1. amorphous 2:3:1 indium-gallium-zinc oxide, Ga atom (bonded to 4 O; 2.95 Å from the defect) at an O vacancy (charge +2; the missing O was bonded to 2 In and 2 Ga; nearest metals Ga at 2.2 Å, In at 2.4 Å, In at 2.5 Å, Ga at 3.0 Å and Ga at 3.3 Å): LAK on r2SCAN geometries (remark: such values missed their lab check; a learned potential made the glass) NQCC C_Q for Ga-71 21.8 MHz
2. 3C-gallium phosphide, ruthenium-for-gallium substitution (Ru<sub>Ga</sub>), q = +1: PBEsol (remark: from a small supercell, whose images affect the defect strongly) Ru-P bond length (4 nearest P atoms) 2.26 Å, spring constant along the Ru–P axis for each of the 4 nearest P atoms 10.3 eV/Å²
3. TS-2 of aqueous OH⁻ attack, with N(CH<sub>3</sub>)<sub>4</sub>⁺, cleaving the Si–Ge bond in Si(OH)<sub>3</sub>-GeH<sub>3</sub>, a SiGe cluster model, 3 further explicit waters, etchant at 1 mol/L, its parts already together, associative path; at this point: Si-Ge breaks: B3LYP-D4/C-PCM silicon–germanium separation along the bond to the leaving group 2.926 Å, imaginary frequency (absolute value) 123 cm^-1
4. indium phosphide (No. 186), B4 structure, fully relaxed (pure) shear in the (0001)[1-100] system: r²SCAN strain along the plane normal under 21% shear -0.1 %, strain along the plane normal under 24.5% shear -0.3 %, strain along the plane normal under 28% shear -0.5 %, strain along the plane normal under 31.5% shear -0.8 %, strain along the plane normal under 35% shear -1.1 %, strain along the plane normal under 38.5% shear -1.5 %
5. uncoated AlN(10-10) substrate, ordered monolayer of the phosphonic acid C18H39O3P (R-PO(OH)2 → RPO3H* + H*, R = octadecyl, H* on a surface anion), surface density 4.32 molecules per nm², 2 in each cell: optB88-vdW on rev-vdW-DF2 geometries (remark: not checked against measurements; protons moved, so the layer isn't quite the equation's product; the molecules pull a cation off the surface, and may etch it) energy of reaction per attached molecule starting from the unfunctionalised substrate and the gas (negative if downhill) -7.92 eV
6. layered hexagonal (held flat) ZnO with Be on 25% of the cation sites, clamped to the wurtzite phase's (0001) plane at -2% biaxial strain, one quasi-random Zn36Be12O48 cell: r2SCAN+rVV10 average QTAIM atomic charge of Zn 1.29 e, average QTAIM atomic charge of Be 1.75 e, average QTAIM atomic charge of O -1.41 e
7. first TS in the Al-N bond-breaking reaction of H<sub>2</sub>PO<sub>4</sub>⁻(aq) with the AlN model cluster Al(OH)<sub>2</sub>(H<sub>2</sub>O)-NHAl(OH)<sub>2</sub>(H<sub>2</sub>O), 3 further explicit waters, etchant at 1 mol/L, a path on which the metal first binds the new group; at this point: Al-O forms: ωB97M-V/SMD//B3LYP-D4 Wiberg bond index of the forming Al–O bond 0.20
8. Ti on one Si site 0.3 Å below the Si-terminated C49-TiSi<sub>2</sub>(021) surface, axis setting a < c < b: BEEF-vdW on rescaled rev-vdW-DF2 geometries (remark: the same calculation in rev-vdW-DF2 missed its lab check on pure metals; the real surface would probably be partly covered by its own adatoms) substitution energy of Ti for Si relative to bulk Ti and bulk Si 0.65 eV, solute segregation energy (zero at the corresponding site 5.1 Å deep, negative where this site is more stable) -0.57 eV